HSE06-D3(BJ)//r²SCAN+rVV10 run on methylated amorphous SiO2 (a model of SiOCH), with 2.8 Si-CH3 and 1.4 OH per nm², reaction C3H9Si* + H2O → C3H10OSi + H* at a full inhibitor layer of (dimethylamino)trimethylsilane (bound by SiMe3(NMe2) + H* → SiC3H9* + C2H7N; 0.7 per nm²), 1.45 nm² cell (remark: r2SCAN+rVV10 missed its lab check on layers' densities and losses; one patch of a glass that a learned potential made; the slab may have a lower form) finished: energy barrier with respect to the adsorbed state = 1.51 eV, transition-state energy relative to the separated reactants = 1.21 eV, adsorbed-product state energy with respect to the isolated reactants = -0.37 eV, energy of the separated products relative to the separated reactants = 0.63 eV, desorption energy of the gaseous by-product = 1.00 eV
HSE06 at r²SCAN's lattice run on monoclinic ZrO2 (P21/c, No. 14), Ti-C pair (Ti_Zr–C_O), net charge -2, oxygen site of coordination number 4, defect symmetry C1 (remark: the structure may be metastable in r2SCAN) finished: C–Ti bond length at the defect = 1.859 angstrom
HSE06 (partly with r²SCAN force constants) + T-matrix and Boltzmann transport run on cubic In2O3, Al on the In site (Al_In), In(S6) site, charge q = 0, n_def = 1e20 cm⁻³ (remark: the same calculation in r2SCAN missed its lab check) finished: average phonon-defect scattering rate at 0.5 THz = 0.012 ns⁻¹, average phonon-defect scattering rate at 1 THz = 0.19 ns⁻¹, average phonon-defect scattering rate at 1.5 THz = 0.99 ns⁻¹, average phonon-defect scattering rate at 2 THz = 3.2 ns⁻¹, average phonon-defect scattering rate at 3 THz = 26 ns⁻¹, average phonon-defect scattering rate at 4 THz = 32 ns⁻¹
PBE0-D3(BJ)//ωB97X-D3(BJ) run on gaseous CoH(CO)2, name: dicarbonylhydridocobalt (remark: not checked against measurements) finished: ionisation energy (vertical) = 8.60 eV, adiabatic ionization energy = 7.61 eV, vertical first electron affinity = 0.92 eV
r²SCAN run on amorphous form of InGaZnO4, Ga atom (bonded to 4 O; 3.11 Å from the defect) at interstitial H (charge -1; as H on metal; nearest metals In at 1.8 Å, In at 1.9 Å, Ga at 3.1 Å, Ga at 3.2 Å and Zn at 3.4 Å) (remark: such values missed their lab check; a learned potential made the glass; usually not the lowest form at this charge; includes a lasting rearrangement of the glass) finished: ⁷¹Ga C_Q = -13.4 MHz, η_Q = 0.41
RPBE-D3//r²SCAN+rVV10 run on AlMe2(OiPr) adsorbed on bare rutile SnO2(110), coverage 0.78 per nm², reacted: split into AlC4H10O (on O and Sn) and CH3 (on O), 1 Al-C bond opened (remark: not checked against measurements; electrons probably enter the slab's conduction band, so it's sensitive to the cell and method; depends on the slab's thickness; counts from the monomer, though the vapour can be largely dimers; other products may be lower) finished: reactive adsorption energy relative to the gas-phase molecule (negative = exothermic) = -3.97 eV
LAK on r²SCAN geometries run on amorphous In-Ga-Zn oxide (In:Ga:Zn = 1:1:2), metal atom (of those within 4 Å) whose 1s level changes most at an O vacancy (charge +2) (remark: such values missed their lab check; a learned potential made the glass; some sites include a lasting rearrangement of the glass) finished: arithmetic mean of the unsigned ⁶⁷Zn quadrupole couplings C_Q (eQV_zz/h) at 9 such zinc sites = 50.3 MHz, lower end of the range of ⁶⁷Zn C_Q magnitudes across 9 sites occupied by zinc = 39.2 MHz, highest absolute value of C_Q(⁶⁷Zn) across 9 Zn-occupied sites = 58.9 MHz, standard deviation (1σ) of the magnitude of the ⁶⁷Zn quadrupolar coupling constant C_Q over 9 Zn sites = 6.0 MHz
transition-state theory on optB88-vdW//r²SCAN+rVV10 run on bare Ru(0001), tetrakis(ethylmethylamido)hafnium adsorbed on a full inhibitor layer of butanethiol (bound by BuSH → C4H9S* + ½ H2; 5.7 per nm²), less one molecule per cell,, 1.57 nm² cell, gas at 10 Pa (remark: not checked against measurements; with estimated vibrations) finished: log10 of the equilibrium fractional coverage by the intact molecule at 250 °C, ignoring reactions = -7.8
r²SCAN+rVV10 run on Pca2₁ HfO2 with 3.12% C on the cation sites, at zero stress, single quasirandom Hf31CO64 supercell without domain walls, tensor axes: 1 long axis, 3 along P (P = 0 in fluorite) (remark: not checked against measurements) finished: second-order elastic constant C44 = 90 GPa, second-order elastic constant C55 = 91 GPa, second-order elastic constant C66 = 128 GPa
transition-state theory on r²SCAN-D4//PBE0-D3(BJ) run on gas-phase reaction SnMe3Et → SnHMe3 + C2H4 (remark: not checked against measurements) finished: log10[k∞(200 °C)/s⁻¹] = -21.3, log10[k∞(300 °C)/s⁻¹] = -15.2, log10[k∞(400 °C)/s⁻¹] = -11.0
HSE06 on r²SCAN geometries run on a-In-Zn-O (cation ratio In:Zn = 2:1), O atom (bonded to 2 In and 2 Zn at 1.93 to 2.39 Å), undefected host, quenched structure no. 1 (remark: such values missed their lab check; a learned potential made the glass) finished: C_Q(¹⁷O) = 1.27 MHz
harmonic transition-state theory on optB88-vdW//rev-vdW-DF2 run on RhF6* + Si* → RhF5* + SiF* on Rh(111) (remark: the same calculation in rev-vdW-DF2 missed its lab check on barriers) finished: log10(k_f/s⁻¹) at 200 °C, per site at unit coverages = 13.0, log10(k_f/s⁻¹) at 300 °C, per site at unit coverages = 13.1, log10(k_f/s⁻¹) at 400 °C, per site at unit coverages = 13.0, log10 of the reverse reaction rate per site in s⁻¹ at unit coverages and 300 °C = -12.2
GGA-PBEsol run on diamond cubic Si (Fd-3m, No. 227), Fe diffusing interstitially, path: the lowest for long-range travel, charge 0 finished: diffusion energy barrier = 0.78 eV
harmonic transition-state theory on RPBE//rev-vdW-DF2 run on decomposition of adsorbed AlH(CH3)Cl to adsorbed AlHCl and adsorbed CH3 on Al/Rh-terminated RhAl(110) finished: log10 of the rate constant of the forward reaction in s⁻¹ at 200 °C = 4.8, log10 of the rate constant of the forward reaction in s⁻¹ at 300 °C = 6.1, log10 of the rate constant of the forward reaction in s⁻¹ at 400 °C = 7.0, log10 of the reaction probability per incident gas molecule at 300 °C = 0.0
r²SCAN+rVV10 run on a-Al2O3 with a surface OH coverage of 7.2 per nm², reaction O-H* + MoCl5 → O-MoCl4* + HCl at a full inhibitor layer of benzenethiol (bound by PhSH + OH* → C6H5S* + H2O; 2.7 per nm²), less one molecule per cell,, simulation cell cross-section 1.11 nm² (remark: one patch of a glass that a learned potential made; the slab has a lower form) finished: r‡(H–Cl) for the reacting atoms = 1.44 angstrom, r‡(Mo–O) for the reacting atoms = 1.95 angstrom, r‡(O–H) for the reacting atoms = 1.35 angstrom, r‡(Mo–Cl) for the reacting atoms = 2.79 angstrom
LAK with a full core hole on r²SCAN geometries run on amorphous phase of In-Ga-Zn-O with 2:1:1 cation stoichiometry, O atom (neighbours Ga at 1.82 Å (which has 4 O), In at 2.11 Å (5 O), In at 2.23 Å (6 O)), no defects, quench #1, broadening = 1 eV, energy calibrated to expt. ZnO peak (remark: not checked against measurements; a learned potential made the glass) finished: O K-edge XAS peak cross-section (1st of 2 peaks) = 0.95 Mb, O K-edge absorption cross section at the 2nd of 2 peaks = 0.84 Mb
r²SCAN-D4/SMD//B3LYP-D4 run on aqueous cleavage of the Si-Si bond of SiH2(OH)-SiH2BH3⁻ (a cluster model of boron-doped silicon) by HF2⁻, 3 extra explicit H2O, [etchant] = 1 M, associative pathway (remark: this method missed its lab check; the change with temperature is unreliable; continuum solvation is poor at so high a charge) finished: log₁₀(k_TST/s⁻¹) per bond (80 °C, [etchant] = 1 M) = -5.8
optB88-vdW//PBE0-D3(BJ) run on gas-phase reaction Hf(CH3)2Cp2 → Hf(CH3)2Cp + Cp (remark: not checked against measurements) finished: ΔH_r(T = 298 K) = 415.4 kJ/mol
HSE06-D3(BJ)//r²SCAN+rVV10 run on HfF4(100), reaction Hf(hfac)3* + F* + Hhfac(g) → Hf(hfac)4* + HF(g) at a top Hf atom (originally bonded to 6 F), 1.52 nm² cell (remark: not checked against measurements; a state may be metastable; crowded by its periodic images) finished: reaction energy of the ligand uptake step = 1.46 eV
a collision-limit estimate on PBE0-D3(BJ) run on gas-phase reaction MoO2Cl2(py) → MoO2Cl2 + pyridine, py: pyridine (remark: not checked against measurements) finished: log10 of the upper limit to the high-pressure-limit rate constant (s⁻¹) at 200 °C = 10.3, log10 of the upper limit to the high-pressure-limit rate constant (s⁻¹) at 300 °C = 11.8, log10 of the upper limit to the high-pressure-limit rate constant (s⁻¹) at 400 °C = 12.8
RPBE on rescaled r²SCAN geometries run on Cu (Fm-3m, No. 225), pair of substitutional fluorine atoms on the Cu sublattice, 108-site supercell, 2.45 Å apart, on lattice sites 2.53 Å apart, sharing no host neighbours (remark: the same calculation in r2SCAN missed its lab check on indium's pairs in Cu and Ag) finished: binding energy (positive for attraction) = 0.469 eV
TASK run on Si_3≡C• defect near the interface of SiO2 on the polar faces of 4H-SiC, 0.9 Å from the SiO2/4H-SiC(000-1) C-face interface (interface 2), on the 4H-SiC side (remark: one site in one model; one charge is only metastable; the same calculation in HSE06 failed its lab check) finished: +1/0 trap level above the valence band edge of 4H-SiC = -0.33 eV
LAK run on SrIn4 (I4/mmm, No. 139), at the r2SCAN equilibrium geometry finished: ρ₀λ product along a (constant mean free path approximation) = 21.8 ×10⁻¹⁶ Ω m², resistivity–mean free path product for transport along c, constant-λ approximation = 69.2 ×10⁻¹⁶ Ω m², ρ×λ figure of merit (constant mean free path, from the isotropic average of the conductivity tensor) = 28.3 ×10⁻¹⁶ Ω m²
optB88-vdW//r²SCAN+rVV10 run on clean molybdenum (110) surface, Mo(CO)6 adsorbed on a full inhibitor layer of butylphosphonic acid (bound by BuPO3H2 → PC4H10O3* + ½ H2; 5.9 per nm²), less one molecule per cell,, simulation cell cross-section 1.54 nm² (remark: not checked against measurements; the reference layer relaxed to a lower form) finished: molecular adsorption energy (negative if bound) = -0.59 eV
r²SCAN run on an O vacancy with 2 Al in place of 2 Hf beside it near the interface of amorphous HfO2 on amorphous InGa3Zn2O8, 0.2 Å into the amorphous HfO2 from interface 1 (remark: one site in one model; shallow levels aren't counted; a nearby site is lower; a lower state of another sort isn't counted) finished: thermodynamically stable charge state for all Fermi levels in the gap of amorphous InGa3Zn2O8 = 0.00 e
rev-vdW-DF2 run on dissociation of adsorbed H2O into adsorbed OH and H on the Al/Co-terminated CoAl(110) surface (remark: this method missed its lab check) finished: energy barrier for the surface reaction from the adsorbed initial state = 0.48 eV, E_TS relative to the gas-phase reactant = 0.03 eV
ωB97X-D3(BJ) run on gaseous TiF4⁺, doublet, cation of: titanium tetrafluoride finished: Ti Hirshfeld charge = 1.06 e, minimum Hirshfeld charge on a single F atom = -0.11 e, most positive stockholder (Hirshfeld) charge of any F atom = 0.27 e, Hirshfeld spin on Ti = 0.01, minimum F atomic spin population (Hirshfeld) = 0.02, maximum Hirshfeld spin population on a single F atom = 0.98
ωB97M-V with measured sublimation enthalpies and rev-vdW-DF2's formation energy of the solid run on reaction 3 Ir(C2H4)2Cp(g) + SiHCl3(g) + 5/2 H2(g) → Ir3Si(s) + 3 CpH(g) + 6 C2H4(g) + 3 HCl(g) (remark: this method missed its lab check) finished: reaction enthalpy at 298 K = 1.03 eV
B2GP-PLYP-D3(BJ)//ωB97X-D3(BJ) run on gaseous IrMeF3, name: trifluoro(methyl)iridium (remark: not checked against measurements) finished: vertical photodetachment energy of the anion = 4.17 eV
RPBE//rev-vdW-DF2 run on reaction Ir(CH2CHCHCH2)(Cp)* → Ir(Cp)* + CH2CHCHCH2* on Ir(111) (remark: only an estimate, as no saddle converged) finished: E_TS relative to the gas-phase reactant = 1.44 eV
r²SCAN on PBEsol geometries run on MoSi2 (I4/mmm, No. 139), randomly distributed H interstitials, 5.8 for every 100 atomic sites of the perfect crystal finished: approximate Mo share of the projected DOS at the Fermi level = 72 %, approximate Si share of the projected DOS at the Fermi level = 28 %, approximate H share of the projected DOS at the Fermi level = 0.0 %
CCSD(T)//ωB97X-D3(BJ) run on splitting of a free SnCl(NH2)3 molecule into neutral Sn(NH2)3 and Cl fragments (remark: not checked against measurements) finished: D_0 = 3.95 eV